Compound	System	Functional	Density of states within about 0.4 eV of the Fermi energy [states/eV per atom]
L21 ScNi<sub>2</sub>Al	cobalt atom occupying a nickel lattice site (Co<sub>Ni</sub>), 1 in 16	HSE12	0.431